At the harmonic transition-state theory on RPBE//rev-vdW-DF2 level, the reaction Al(CH3)3* + RuF5* → Al(CH3)3F* + RuF4* on Ru(0001) (remark: a lower path, on which other bonds change too, may exist; no saddle, as the path falls straight to the products; further bonds break past the saddle) shows a log10 of the forward rate constant in site⁻¹ s⁻¹ at 200 °C and unit coverages of 6.5, a log10 of the forward rate constant in site⁻¹ s⁻¹ at 300 °C and unit coverages of 7.5 and a log10 of the forward rate constant in site⁻¹ s⁻¹ at 400 °C and unit coverages of 8.3.